hybrid DFT (HSE06) run on SnAuPdZr (F4̄3m), on the lattice of ZrPdCuSn (remark: without LO-TO splitting) finished: top optical phonon = 179 cm⁻¹
hybrid DFT (HSE06) run on VLiF₆ (C2/m) finished: theoretical smallest direct gap = 4.951 eV
DFT (PBEsol) run on AlCuNiTi (F4̄3m), +1% biaxial strain in the (001) plane finished: volume = 12.8 Å³ per atom
PET-OMat-S (machine-learned potential) run on CuCaB (P6̄m2) finished: bulk modulus = 77 GPa
LDA+SOC run on AuAt (F-43m) finished: volume = 34.4 Å³ per atom
HSE06+D3(BJ) run on BiSAt (P2₁/m), +3% uniaxial strain along [100] finished: lowest optical phonon at the zone centre (negative if imaginary) = 40.24 cm⁻¹
TASK run on KCsO (P4/nmm) finished: mean electron mass = 0.64 electron masses
MS-PBEl run on In₃AsS₂ (Immm) finished: volume = 22.9 Å³ per atom
hybrid DFT (HSE06) run on NiPtAg2O4 (P2/m), +3% uniaxial strain along [010], other dimensions held finished: lowest optical phonon at the zone centre (negative if imaginary) = 26.95 cm⁻¹
HSE12s run on AlIr₂HfCa (I4̄m2) (remark: without LO-TO splitting) finished: top optical phonon = 313 cm⁻¹
DFT (PBEsol) run on Ag9Li (P4/mmm), on the lattice of Ag9Cu (remark: without LO-TO splitting) finished: top optical phonon = 375 cm⁻¹
rVV10 run on CClF₃ (Cmc2₁), at 4 GPa finished: volume = 12.7 Å³ per atom
MS1 run on Sn₄S₇O (P1) (remark: doubtful: it includes the strain energy of another functional's geometry) finished: energy of formation = -0.41 eV per atom
PET-MAD-S 1.6 (machine-learned potential) run on CuAgYLa (P4mm) finished: elastic constant C44 = 21.84 GPa, Poisson's ratio (Hill average) = 0.342, longitudinal speed of sound in a polycrystal = 3.497 km/s, transverse speed of sound in a polycrystal = 1.714 km/s, elastic Debye temperature = 199.4 K
hybrid DFT (HSE06) run on BeO (P42/mnm), +2% uniaxial strain along [110] finished: lowest optical phonon at the zone centre (negative if imaginary) = 196.9 cm⁻¹
DFT (PBEsol) run on Ba4Mg4CuAg3 (I4mm) finished: volume = 29.7 Å³ per atom
PET-OMAD-S (machine-learned potential) run on CsRb2As (Fm-3m) finished: energy of formation = -0.26 eV per atom
rVV10 run on Mo₃TiS₆Te₂ (P3m1), +1.5% biaxial strain in the (0001) plane finished: volume = 21.2 Å³ per atom
hybrid DFT (HSE06) run on GeSbTe₃ (R3m), -0.8% uniaxial strain along [1-100] finished: theoretical band gap = 0.00 eV
DFT (r2SCAN) run on RaSe₂ (C2/c) finished: volume = 36.4 Å³ per atom
MS2 run on MoNbSeTe₃ (P3m1) finished: density of states within about 0.2 eV of the Fermi level = 0.565 states/eV per atom
r²SCAN+SOC run on Au₃ZnY₂Mg₂ (I4mm) finished: energy of formation = -0.65 eV per atom
MACE-MPA-0 (machine-learned potential) run on Ni₆BSi₂ (P6̄2m) finished: energy of formation = -0.49 eV per atom
hybrid DFT (HSE06) run on CaC2 (P42/mnm) finished: theoretical smallest direct gap = 3.560 eV